The (100) surface of Pb4SnSe5 (Immm) (4.3 Å film) was studied in GGA-PBEsol, where its surface energy σ equals 0.26 J m-2.